Simulation summary

A Zn atom (neighbours O at 1.90, 1.95, 2.01, 2.24 and 2.33 Å; nearest metal Ga at 2.83 Å) in amorphous indium gallium zinc oxide with an atomic ratio of In:Ga:Zn = 1:4:1 (quenched sample no. 8, free of defects) was studied in LAK ΔSCF on r²SCAN geometries (remark: not checked against measurements; a learned potential made the glass), where its ΔE<sub>B</sub>(Zn 2p) with respect to the pristine-film Zn average equals -0.46 eV.
Within r²SCAN ΔSCF, a Zn atom (neighbours O at 1.92, 1.93, 2.02 and 2.03 Å; nearest metal Zn at 2.74 Å; 2.27 Å from the defect) at interstitial H (charge +1; as a hydroxyl; nearest metals Zn at 2.3 Å, In at 2.4 Å, In at 2.6 Å, In at 2.7 Å and In at 3.5 Å) in amorphous indium gallium zinc oxide with an atomic ratio of In:Ga:Zn = 3:2:1 (remark: not checked against measurements; a learned potential made the glass; without the cell's charged background, about 0.2 eV higher per unit of positive charge) is found to have a ΔE<sub>B</sub>(Zn 2p) with respect to the pristine-film Zn average of 0.16 eV.
Within HSE06 ΔSCF, a Zn atom (bonded to 4 O at 1.98 to 2.22 Å; 2.5 Å from the defect's centre; 1.2 Å into the amorphous Al2O3 from the interface) at N on O's site with added H (charge +5; spin moment 1 μB; 1.1 Å into the amorphous InGaZn4O7 from the interface) in a stack of amorphous Al<sub>2</sub>O<sub>3</sub> on an amorphous InGaZn<sub>4</sub>O<sub>7</sub> substrate (remark: atoms' shifts narrowly missed their lab check; one small model of the interface; the mean of any spin-split line; includes a wider rearrangement of the stack; atoms move off their sites; includes this model's interface dipole) is found to have a Zn 2p XPS peak shift toward higher binding energy from the average position inside the amorphous InGaZn<sub>4</sub>O<sub>7</sub> before the defect is introduced of 2.12 eV.
Within r²SCAN ΔSCF, a Li–Zn defect pair (Li<sub>i</sub>–Zn<sub>Ga</sub>) in cubic GaAs (charge 0, atom: Zn with 4 As at 2.43 to 2.50 Å and 1 Li at 2.79 Å, part of the defect) (remark: such values missed their lab check, which had only other elements; one k-point can split like atoms by about 0.3 eV) is found to have a ΔE<sub>B</sub>(Zn 2p) relative to Zn_Ga (q = -1) of 0.36 eV, an initial-state Zn 2p binding-energy shift with respect to the Zn_Ga defect with charge -1 of 0.37 eV and a final-state relaxation contribution to the Zn 2p BE shift (reference: Zn on the Ga sublattice at charge -1) of -0.01 eV.
Within HSE06 ΔSCF on r²SCAN geometries, a Zn atom (with a share of the trapped electrons; neighbours O at 1.86, 2.00 and 2.21 Å; nearest metal In at 2.60 Å; 1.64 Å from the defect) at an O vacancy with one H 3.7 Å away (charge -1; as H on metal; the missing O was bonded to 1 In, 1 Ga and 2 Zn; the metals nearest to the vacant site are Zn at 1.6 Å, In at 2.0 Å, In at 2.2 Å, Zn at 2.3 Å and Ga at 3.0 Å) in amorphous indium gallium zinc oxide with an atomic ratio of In:Ga:Zn = 4:2:3 (remark: not checked against measurements; a learned potential made the glass; it may ionize in a larger cell; metals trap two of the electrons, and in HSE06 such forms are almost never as stable as charge +1; without the cell's charged background, about 0.2 eV higher per unit of positive charge) is found to have a ΔE<sub>B</sub>(Zn 2p) with respect to the pristine-film Zn average of 0.13 eV.
Within LAK ΔSCF on r²SCAN geometries, a Zn atom (neighbours O at 1.97, 1.98 and 2.06 Å; H at 1.62 Å; nearest metal Ga at 3.02 Å; 1.62 Å from the defect) at interstitial H (charge -1; as H on metal; nearest metals Zn at 1.6 Å, Zn at 1.7 Å, Ga at 3.2 Å, Ga at 3.2 Å and Ga at 3.5 Å) in a-Ga-Zn-O (cation ratio Ga:Zn = 1:1) (remark: not checked against measurements; a learned potential made the glass; usually not the lowest form at this charge; includes a lasting rearrangement of the glass; without the cell's charged background, about 0.2 eV higher per unit of positive charge) is found to have a ΔE<sub>B</sub>(Zn 2p) with respect to the pristine-film Zn average of 0.09 eV.
A Zn atom (neighbours O at 1.98, 2.05 and 2.16 Å; H at 1.67 Å; nearest metal Zn at 2.85 Å; 1.67 Å from the defect) at interstitial H (charge -1; as H on metal; nearest metals Zn at 1.7 Å, Zn at 1.7 Å, Zn at 2.2 Å, Zn at 2.8 Å and Zn at 3.4 Å) in a-Ga-Zn-O (cation ratio Ga:Zn = 1:5) was studied in HSE06 ΔSCF on r²SCAN geometries (remark: not checked against measurements; a learned potential made the glass; usually not the lowest form at this charge; without the cell's charged background, about 0.2 eV higher per unit of positive charge), where its ΔE<sub>B</sub>(Zn 2p) with respect to the pristine-film Zn average equals 0.15 eV.
Within HSE06 ΔSCF on r²SCAN geometries, a Zn atom (with a share of the trapped electrons; neighbours O at 2.10, 2.13, 2.15 and 2.27 Å; nearest metal Ga at 2.61 Å; 1.92 Å from the defect) at an O vacancy (charge 0; the missing O was bonded to 2 Ga and 1 Zn; nearest metals Ga at 1.3 Å, Zn at 1.9 Å, Ga at 2.7 Å, Zn at 2.8 Å and In at 3.4 Å) in amorphous indium gallium zinc oxide with an atomic ratio of In:Ga:Zn = 2:1:2 (remark: not checked against measurements; a learned potential made the glass; includes a lasting rearrangement of the glass) is found to have a ΔE<sub>B</sub>(Zn 2p) with respect to the pristine-film Zn average of -0.19 eV.
A Zn atom (with a share of the trapped electrons; neighbours O at 1.96, 2.00 and 2.05 Å; nearest metal Ga at 2.49 Å; 1.58 Å from the defect) at an O vacancy (charge 0; the missing O was bonded to 2 Ga and 1 Zn; nearest metals Ga at 1.5 Å, Ga at 1.6 Å, Zn at 1.6 Å, Zn at 3.7 Å and Ga at 3.8 Å) in amorphous Ga-Zn oxide (Ga:Zn = 2:1) was studied in r²SCAN ΔSCF (remark: not checked against measurements; a learned potential made the glass), where its ΔE<sub>B</sub>(Zn 2p) with respect to the pristine-film Zn average equals 0.37 eV.
A Zn atom (neighbours O at 1.91, 1.93 and 1.98 Å; H at 1.80 Å; nearest metal Zn at 2.75 Å; 1.8 Å from the defect) at an O vacancy holding two H (charge +2; as one H on metal and a hydroxyl; the missing O was bonded to 4 Zn; nearest metals Zn at 1.7 Å, Zn at 2.0 Å, Zn at 2.2 Å, Zn at 2.6 Å and In at 3.1 Å) in a-In-Zn-O (cation ratio In:Zn = 1:5) was studied in HSE06 ΔSCF on r²SCAN geometries (remark: not checked against measurements; a learned potential made the glass; includes a lasting rearrangement of the glass; without the cell's charged background, about 0.2 eV higher per unit of positive charge), where its ΔE<sub>B</sub>(Zn 2p) with respect to the pristine-film Zn average equals 0.32 eV.
A Zn–F defect pair (ZnAl–FO) in sapphire (Al<sub>2</sub>O<sub>3</sub>) (charge -2, atom: Zn with 3 O at 1.98 to 2.53 Å and 1 F at 2.17 Å, part of the defect) was studied in PBEsol ΔSCF on r²SCAN geometries (remark: such values missed their lab check, which had only other elements), where its ΔE<sub>B</sub>(Zn 2p) relative to Zn_Al (q = -1) equals -0.47 eV.
Within PBEsol ΔSCF on HSE06 geometries, a Zn atom (bonded to 5 O at 1.97 to 2.08 Å; bonded to the added O; 0.4 Å into the amorphous In3GaZn2O8 from the interface) at interstitial O (charge -2; 0.8 Å into the amorphous In3GaZn2O8 from the interface) in a stack of amorphous HfO<sub>2</sub> on an amorphous In<sub>3</sub>GaZn<sub>2</sub>O<sub>8</sub> substrate (remark: atoms' shifts narrowly missed their lab check; one small model of the interface; includes a wider rearrangement of the stack) is found to have a Zn 2p XPS peak shift toward higher binding energy from the average position inside the amorphous In<sub>3</sub>GaZn<sub>2</sub>O<sub>8</sub> before the defect is introduced of -0.53 eV, a ΔE<sub>init</sub>(Zn 2p) relative to the mean binding energy inside defect-free a-In<sub>3</sub>GaZn<sub>2</sub>O<sub>8</sub> of -0.47 eV and a ΔBE(Zn 2p), final-state component, w.r.t. avg. BE inside defect-free a-In<sub>3</sub>GaZn<sub>2</sub>O<sub>8</sub> of -0.06 eV.
A metal with a share of the trapped electrons at an O vacancy holding one H (charge -1; with two electrons trapped on metals) in amorphous indium gallium zinc oxide with an atomic ratio of In:Ga:Zn = 1:3:2 was studied in r²SCAN ΔSCF (remark: not checked against measurements; a learned potential made the glass; without the cell's charged background, about 0.2 eV higher per unit of positive charge; some sites may ionize in a larger cell; some sites include a lasting rearrangement of the glass; most sites are probably less stable than at charge +1), where its Zn 2p CLS (min. of 11 Zn sites, site BE minus average Zn BE in the defect-free film) equals -0.83 eV, its maximum ΔE<sub>B</sub>(Zn 2p) over 11 Zn-occupied sites, referenced to the mean for Zn in the defect-free film equals 0.41 eV, its average Zn 2p chemical shift for zinc bonded to 2 O (3 sites, relative to the mean zinc binding energy in the defect-free film) equals 0.38 eV and its average Zn 2p chemical shift for zinc bonded to 3 O (8 sites, relative to the mean zinc binding energy in the defect-free film) equals -0.34 eV.
A Zn atom (with a share of the trapped electrons; neighbours O at 1.94, 2.03 and 2.03 Å; nearest metal Zn at 2.47 Å; 1.72 Å from the defect) at an O vacancy (charge 0; the missing O was bonded to 5 Zn; nearest metals Zn at 1.7 Å, Zn at 1.8 Å, Zn at 2.0 Å, Zn at 2.1 Å and Zn at 2.5 Å) in a-In-Zn-O (cation ratio In:Zn = 1:2) was studied in LAK ΔSCF on r²SCAN geometries (remark: not checked against measurements; a learned potential made the glass; it may ionize in a larger cell), where its ΔE<sub>B</sub>(Zn 2p) with respect to the pristine-film Zn average equals -0.17 eV.
A Zn atom (neighbours O at 1.90, 1.94 and 1.99 Å; H at 1.81 Å; nearest metal Zn at 2.88 Å; 1.74 Å from the defect) at an O vacancy holding one H (charge +1; as H on metal; the missing O was bonded to 2 In and 2 Zn; nearest metals Zn at 1.7 Å, In at 2.0 Å, In at 2.6 Å, Zn at 2.8 Å and Zn at 3.0 Å) in amorphous indium gallium zinc oxide with an atomic ratio of In:Ga:Zn = 5:1:6 was studied in r²SCAN ΔSCF (remark: not checked against measurements; a learned potential made the glass; without the cell's charged background, about 0.2 eV higher per unit of positive charge), where its ΔE<sub>B</sub>(Zn 2p) with respect to the pristine-film Zn average equals 0.27 eV.
A Zn atom (neighbours O at 1.92, 1.94 and 2.03 Å; H at 1.77 Å; nearest metal Zn at 2.73 Å; 1.77 Å from the defect) at an O vacancy holding one H (charge +1; as H on metal; the missing O was bonded to 1 In and 3 Zn; nearest metals Zn at 2.0 Å, In at 2.2 Å, Zn at 2.3 Å, In at 3.0 Å and Zn at 3.1 Å) in a-In-Zn-O (cation ratio In:Zn = 1:1) was studied in LAK ΔSCF on r²SCAN geometries (remark: not checked against measurements; a learned potential made the glass; includes a lasting rearrangement of the glass; without the cell's charged background, about 0.2 eV higher per unit of positive charge), where its ΔE<sub>B</sub>(Zn 2p) with respect to the pristine-film Zn average equals 0.17 eV.
A Zn atom (bonded to 3 O at 1.90 to 2.11 Å and 1 N at 1.96 Å; bonded to the added N; 1.3 Å into the amorphous InGaZnO4 from the interface) at an O vacancy with added N (charge +1; 2.2 Å into the amorphous InGaZnO4 from the interface) in a stack of amorphous SiO2 on amorphous InGaZnO4 (model 2) was studied in HSE06 ΔSCF (remark: atoms' shifts narrowly missed their lab check; one small model of the interface; includes a wider rearrangement of the stack; atoms move off their sites), where its Zn 2p XPS peak shift toward higher binding energy from the average position inside the amorphous InGaZnO<sub>4</sub> before the defect is introduced equals 0.55 eV.
Within r²SCAN ΔSCF, a Zn atom (neighbours O at 1.95, 1.97, 2.01 and 2.14 Å; nearest metal In at 3.12 Å) in amorphous In-Zn oxide (In:Zn = 2:1) (defect-free, quenched sample 7) (remark: not checked against measurements; a learned potential made the glass) is found to have a ΔE<sub>B</sub>(Zn 2p) with respect to the pristine-film Zn average of 0.10 eV.
A Zn atom (neighbours O at 2.02, 2.06, 2.07 and 2.12 Å; H at 1.72 Å; nearest metal Zn at 2.82 Å; 1.72 Å from the defect) at an O vacancy with one H 4.4 Å away (charge +1; as H on metal; the missing O was bonded to 2 Ga and 1 Zn; the metals nearest to the vacant site are Ga at 1.8 Å, Ga at 2.0 Å, Zn at 2.7 Å, Zn at 2.9 Å and Zn at 3.2 Å) in amorphous InGaZnO<sub>4</sub> generated with a cooling rate of 3 K/ps was studied in LAK ΔSCF on r²SCAN geometries (remark: not checked against measurements; a learned potential made the glass; without the cell's charged background, about 0.2 eV higher per unit of positive charge), where its ΔE<sub>B</sub>(Zn 2p) with respect to the pristine-film Zn average equals -0.12 eV.